First-principles data

Calculations on Cu2ZrTe2S in C2/m with r2SCAN meta-GGA yield a Cu 3d electron count per atom (filled states) of 9.7, a VBM-referenced center of mass of the occupied Cu 3d partial DOS of -3.02 eV, a Zr 4d electron count per atom (filled states) of 2.9, a VBM-referenced center of mass of the occupied Zr 4d partial DOS of -3.44 eV, a Te 5s electron count per atom (filled states) of 1.8 and a VBM-referenced center of mass of the occupied Te 5s partial DOS of -11.79 eV.

With r²SCAN+U, we obtain for Ni₉O₁₀ in P1̄ a rigidity modulus of 97.8 GPa, a Young's modulus of 250 GPa, a Poisson's ratio of 0.28, a density of 6.39 g cm⁻³, a bulk modulus of 188 GPa and a Ranganathan–Ostoja-Starzewski anisotropy index of 0.13.

With r²SCAN+U, we obtain for MnTl₂F₅ in P4/mmm an E_hull of 7 meV/atom, a density of 6.19 g cm⁻³ and a formation energy with SOC of -2.351 eV per atom.

With r2SCAN meta-GGA, we obtain for Mg3Ru2PtSn3 in P-62m a density of states at the Fermi level of 0.42 per eV per atom.

Calculations on GdNa₃Cl₆ in R3 with r²SCAN+rVV10 yield a N_v at 300 K of 1.4e+20 per cm³, an energy separation to the next valence band of the same spin of 0.00 eV and an energy separation between the spin-up and spin-down valence-band maxima of 0.13 eV.

Calculations on Ga₄NbTi₂ in I4/mmm with r2SCAN meta-GGA yield a nearest-neighbour Ga–Ga distance of 2.52 angstrom, a NN Ti–Ga separation of 2.68 angstrom and a NN Nb–Ga separation of 2.75 angstrom.

Calculations on PrRbSeS in R3m with r²SCAN+rVV10 yield an ab-plane hole mass of 0.63 m_0 and a hole effective mass along the c axis of 3.5 m_0.

Calculations on GaRhRuGe in F4̄3m with r2SCAN meta-GGA yield a reflectance (λ = 450 nm) of 57 %, a reflectance (λ = 550 nm) of 51 %, a reflectance (λ = 633 nm) of 49 % and a reflectance (λ = 650 nm) of 49 %.